First-principles data

Within derived from a switching path (energies and Berry phases in r2SCAN), ordered Na₀.₅Li₀.₅MgCl₃ (R3, no. 146) is found to have a ratio of the ideal switching field to the depolarizing field P/ε0 of 6.59 % and a ratio of the polar well depth to the switching barrier of 100 %. ordered Na₀.₅Li₀.₅CaCl₃ (R3, no. 146) was studied in derived from a switching path (energies and Berry phases in r2SCAN), where its ratio of the ideal switching field to the depolarizing field P/ε0 equals 6.17 % and its ratio of the polar well depth to the switching barrier equals 100 %.